Computed values

1. an isolated pair of neutral Be and Os atoms, lowest electronic state found, spin-unrestricted: scalar-relativistic r2SCAN net unpaired electron count at an internuclear distance of 0.45 Å 0.00, net unpaired electron count at an internuclear distance of 0.5 Å 0.00, net unpaired electron count at an internuclear distance of 0.6 Å 0.00, net unpaired electron count at an internuclear distance of 0.7 Å 0.00, net unpaired electron count at an internuclear distance of 0.8 Å 0.00, net unpaired electron count at an internuclear distance of 0.9 Å 0.00
2. the reaction cyclo[CH(SiCl3)CHCHCHCH]* → cyclo[CH(SiCl2)CHCHCHCH]* + Cl* on Si-terminated tetragonal MoSi2(112): harmonic transition-state theory on optB88-vdW//rev-vdW-DF2 (remark: the same calculation in rev-vdW-DF2 missed its lab check on barriers; the surface itself rearranges) log10 of the reverse rate constant in s⁻¹ at 300 °C, per site at unit coverages -7.1
3. amorphous SiOCN with 11% H (modelled as Si40O40N18C10H14), one He atom, at one cell's bottleneck, in a ring of 8 Si, 1 C, 2 N and 5 O atoms, centred 2.13 Å from the nearest atom of the undisturbed glass, closest contact He to H 2.19 Å: r2SCAN+rVV10 (remark: not checked against measurements; the glass is a bond-switching model) permeation activation energy EP (maximum along the most favorable pathway through the glass, measured from the free gas) 0.05 eV, diffusion energy barrier ΔE_diff (top of the easiest pathway through the glass, with the lowest-energy site as zero) 0.09 eV, zero-point vibrational energy correction to the permeation barrier height 0.03 eV
4. amorphous organosilicate dielectric (SiCOH) averaging 0.33 methyl groups per silicon atom (simulated as Si30C10O55H30), one HCl molecule: transition-state theory on r2SCAN+rVV10 (remark: not checked against measurements; the glass is a bond-switching model; may hold only below about 10^5 Pa; uncertain by an order of magnitude or more; a real film may be far more permeable; in some cells one of the path's saddles is unconfirmed, so the barrier may be too low, or the top is approximate, as no saddle converged, or what the saddle joins is unconfirmed, or a lower path may be missing) log₁₀[P/(mol m⁻¹ s⁻¹ Pa⁻¹)] for the dilute gas at 25 °C, 5-cell median -22.7
5. Al–OAc bond cleavage in gas-phase Al(OAc): r2SCAN-D4//ωB97X-D3(BJ) (remark: not checked against measurements) energy required to break the bond at T = 0 K 4.98 eV
6. C15 Mo2Hf, DFT-r2SCAN optimised crystal structure: DFT-HSE06 Fermi velocity averaged over the Fermi surface 7.58 ×10⁵ m/s
7. the aqueous cleavage of the Ti-O bond of Ti(OH)2F-OTi(OH)3 (a cluster model of TiO2) by OH⁻, 3 further explicit waters, etchant at 1 mol/L, hydrolysis: LC-ωPBE-D3(BJ)/SMD//B3LYP-D4 (remark: this method missed its lab check; the metal has fewer neighbors than in many solids, so may react far more easily than its film; the metal may hold too few waters; ωB97M-V's barriers on metals are below measured ones; forms with a further bridge, which can be much lower, were left out) Gibbs energy of activation at 25 °C taken as the largest increase from the reactants or any preceding minimum 41.9 kJ/mol, log10 of the Eyring rate constant per bond (s⁻¹) at 25 °C and 1 M etchant 5.4
8. reaction CH2NH* → CHNH* + H* on Si-terminated ZrSi2(021) (axes c < a < b): rev-vdW-DF2 (remark: this method missed its lab check) forward activation barrier from the adsorbed reactant 0.90 eV, transition-state energy referenced to the vapor-phase reactant -1.05 eV
9. the gas-phase reaction SiF3(NEt2) → SiF3(NHEt) + C2H4: transition-state theory on ωB97M-V//PBE0-D3(BJ) (remark: not checked against measurements) log10 k_uni (s⁻¹) in the high-pressure limit at 200 °C -21.2, log10 k_uni (s⁻¹) in the high-pressure limit at 300 °C -15.1, log10 k_uni (s⁻¹) in the high-pressure limit at 400 °C -10.8
10. a-Si3N4 surface bearing 4.3 NH2 groups and 4.3 NH groups per nm², reaction N-H* + MoO2Cl2 → N-MoO2Cl* + HCl at a full inhibitor layer of CF3C2H4SH (bound by CF3C2H4SH + NH2* → C3H4SF3* + NH3; 3.4 per nm²), 1.16 nm² supercell, gas pressure 10 Pa: transition-state theory on HSE06-D3(BJ)//r2SCAN+rVV10 (remark: not checked against measurements; an unconfirmed saddle; its edge-sharing tetrahedra may be unusually reactive; one patch of a glass that a learned potential made; the slab has a lower form; with estimated vibrations) log10[k(400 °C)/s⁻¹] for the adsorbed precursor state reacting 2.6
11. amorphous In-Ga mixed oxide with a molar In-to-Ga ratio of 3:1, In atom (bonded to 5 O; 3.19 Å from the defect) at interstitial H (charge +1; as a hydroxyl; nearest metals In at 2.7 Å, In at 2.8 Å, In at 2.8 Å, Ga at 3.0 Å and In at 3.2 Å): DFT-r2SCAN (remark: such values missed their lab check, which had only other elements; a learned potential made the glass; includes a lasting rearrangement of the glass) quadrupole coupling constant C_Q of ¹¹⁵In 152 MHz, EFG tensor asymmetry 0.22
12. InGaZnO4 (amorphous, low density, 5.24 g/cm³), Zn atom (bonded to 4 O at 1.85 to 2.15 Å), melt-quench model no. 4, without defects: LAK on r2SCAN geometries (remark: such values missed their lab check; a learned potential made the glass) QCC C_Q for Zn-67 -33.6 MHz
13. reaction RuOF4(g) + 1/3 Al(CH3)3(g) → Ru(s) + 1/3 AlF3(g) + CF2O(g) + H2(g) + HF(g): ωB97M(2) with measured sublimation enthalpies (remark: the same calculation in ωB97M-V missed its lab check) enthalpy change of the reaction at 298 K -4.90 eV
14. Mo (space group Im-3m), oxygen atoms inserted at random interstitial positions, N_defects/N_sites = 6.0/100: DFT-PBEsol (remark: not fully relaxed) mass density 10.2 g/cm3, volume dilatation referred to a perfect lattice of as many sites (uncertain by no less than 0.5 percentage points) 3.3 %
15. hydroxylated m-ZrO2(-111) with 4.5 bridging OH/nm², reaction Ru(tmm)(CO)3 → Ru(tmm)(CO)2* + CO (Ru(tmm)(CO)3 = tricarbonyl(trimethylenemethane)ruthenium) at a full inhibitor layer of butylphosphonic acid (bound by BuPO3H2 + OH* → PC4H10O3* + H2O; 4.5 per nm²), less one molecule per cell,, A = 1.33 nm² per cell: HSE06-D3(BJ)//r2SCAN+rVV10 (remark: not checked against measurements; a surface atom is drawn up, over an unknown barrier; from a constrained structure, not a true saddle; the reference layer relaxed to a lower form) ETS − E(separated reactants) 5.85 eV, transition-state energy relative to the adsorbed state 6.42 eV, shift of the transition-state energy by the inhibitor, inhibited less uninhibited surface, each at its best site 5.14 eV
16. amorphous In-Zn oxide (In:Zn = 1:3), O atom (bonded to 1 In and 3 Zn; 2.58 Å from the defect) at interstitial H (charge -1; as H on metal; nearest metals Zn at 1.8 Å, Zn at 1.9 Å, In at 2.1 Å, Zn at 2.9 Å and Zn at 3.0 Å): LAK on r2SCAN geometries (remark: such values missed their lab check; a learned potential made the glass; usually not the lowest form at this charge) nuclear quadrupole coupling constant C_Q of ¹⁷O 2.99 MHz
17. an isolated pair of neutral He and Ca atoms, lowest electronic state found, relative to the separate atoms: scalar-relativistic Hartree-Fock (remark: not checked against measurements) interaction energy at a separation of 0.25 Å 684.4 eV, interaction energy at a separation of 0.3 Å 475.3 eV, interaction energy at a separation of 0.35 Å 337.4 eV, interaction energy at a separation of 0.4 Å 244.2 eV, interaction energy at a separation of 0.45 Å 180.4 eV, interaction energy at a separation of 0.5 Å 136.1 eV
18. Cl-passivated Si(001)-(2×1), reaction SiH4(g) + Cl* → H* + SiH3Cl(g) (exchange with a surface group; the two bonds swap partners) at a surface Ge atom next to Si, A = 2.36 nm² per surface cell: rev-vdW-DF2//r2SCAN+rVV10 (remark: not checked against measurements; includes a rearrangement after desorption; other bonds change too) overall activation energy, largest rise from any state to a later one, with desorption included 1.27 eV
19. CH3 adsorbed on a bare TiSi2 (C54) (001) slab, coverage 0.64 × 10¹⁴ cm⁻², molecular state: r2SCAN+rVV10 (remark: the thin slab distorts; the surface is metastable, as it has a lower form) net charge of the adsorbed species by Bader partitioning -0.74 e, Φ(with adsorbate) − Φ(without adsorbate) -0.10 eV, unsigned net spin moment of the adsorbate by Hirshfeld population analysis 0.00 Bohr magnetons
20. alpha-Al2O3 (space group R-3c), interstitial W (W_i), charge +1, spin 1/2, about Ci symmetry, nucleus: Al with 6 O at 1.83 to 1.98 Å, 3.69 Å from the atom with the most spin, mean of 2 alike: DFT-HSE06 local spin population from Voronoi analysis 0.001 electrons
21. Al-doped monoclinic Hf0.5Zr0.5O2 (P21/c) with Al on 6.25% of cation sites and charge-compensating vacancies on 1.56% of O sites, Hf15Zr15Al2O63 SQS supercell, one configuration, matched to the polar phase's (001) plane at -1% biaxial strain, own lowest-energy orientation: DFT-PBEsol (remark: not checked against measurements) energy relative to the polar orthorhombic Pca2_1 film -39.1 meV per formula unit
22. one Ne atom on free-standing monolayer h-BN with a ten-atom hole (two fused rings) whose 8 rim atoms each carry one H, defect relaxes to a structure with nonequivalent sides, one referred to as upper, at the TS for threading through: r2SCAN+rVV10 (remark: within the noise) frozen-sheet imaginary wave number ν̃‡ along the reaction coordinate 56 cm^-1
23. the Σ29 (520)[001] symmetric tilt grain boundary in bcc W: DFT-r2SCAN site-to-nucleus distance of the largest interstitial site 2.19 Å
24. ZrHfO4 (space group P21), In substitutional on Zr (In_Zr), alloy with ordered site occupancies: DFT-r2SCAN N_unpaired (q = +1) 0.0, N_unpaired (q = 0) 1, N_unpaired (q = -1) 0.0
25. the gas-phase dissociative electron attachment e⁻ + MoOCl(OiPr) → MoO(OiPr) + Cl⁻: ωB97M-V//ωB97X-D3(BJ) (remark: not checked against measurements) 0 K thermochemical limit for the reaction 0.79 eV
26. Y-doped polar orthorhombic (Pca2_1) Hf0.5Zr0.5O2 with Y on 6.25% of cation sites, compensating vacancies on 1.56% and uncompensated vacancies on 1.56% of the O sites, zero external stress, random alloy modelled by one Hf15Zr15Y2O62 SQS: DFT-PBEsol (remark: not checked against measurements) cell length a 5.255 Å, lattice parameter b 5.050 Å, c-axis lattice parameter 5.075 Å
27. tetragonal (P42/nmc) HfO2 with Ca on 3.12% of the cation sites and compensating vacancies on 1.56% of the O sites, clamped to the polar phase's (111) plane at +1% biaxial strain, in its own lowest orientation, one quasi-random Hf31CaO63 cell: DFT (LDA) (remark: not checked against measurements; the tetragonal cell is distorted, and is tetragonal only on average) shortest edge length of the pseudo-cubic unit cell 5.017 Å, pseudocubic lattice parameter bpc, with apc ≤ bpc ≤ cpc 5.048 Å, length of the longest pseudocubic cell edge 5.116 Å
28. adsorbate-free (111) surface of CoSi2 with Si/Co/Si as its top three atomic layers, surface Co atom (bonded to 7 Si, and to Al of the adsorbate; 0.6 Å below the adsorbate-free surface's top heavy atom; one of 2 alike) beside reacted AlHMe2 (split into CH3Al (on Co and Si), H (on Co and Si) and CH3 (on Si)), surface concentration Γ = 0.91 nm⁻²: r2SCAN ΔSCF on r2SCAN+rVV10 geometries (remark: its lab check passed, but had no case like this; its calibration, in a metal, may not carry over; other products may be lower) Co 2p3/2 core-electron binding energy (CEBE) from EF on a scale anchored to one measured line 778.27 eV
29. TaN (space group P-6m2), structure type WC, shear plane (10-11), shear direction [-12-10], other σij = 0: RPBE (remark: not checked against measurements) critical engineering shear strain at the stress peak 17.5 %
30. gaseous AlHEt2⁻, doublet, anion of: diethylhydridoaluminium: ωB97X-D3(BJ) (remark: the ion is at best metastable) energy of zero-point vibrations 3.650 eV
31. tetragonal TiSrO3 (space group I4/mcm), Sr vacancy (V_Sr), charge -1, spin 1/2, about C1 symmetry, nucleus: Sr with 12 O at 2.63 to 2.88 Å, 2.78 Å from the atom with the most spin: r2SCAN on HSE06 geometries (remark: this charge is never the stable one; some of the distortion may be the host's own; the isotropic part lacks core polarization) a_iso(⁸⁷Sr) 2.15 MHz, b(⁸⁷Sr) (hyperfine convention A∥ = a + 2b) -0.02 MHz
32. aqueous oxidation of the Si-Si bond of Si(GeH3)(SiH3)(OH)-SiH3 (a cluster model of SiGe) by HO2⁻, 3 more waters included explicitly, 1 mol dm⁻³ etchant, oxidation proceeds stepwise: LC-ωPBE-D3(BJ)/SMD//B3LYP-D4 (remark: this method missed its lab check; the change with temperature is unreliable) log10 of the Eyring rate constant per bond (s⁻¹) at 80 °C and 1 M etchant 4.7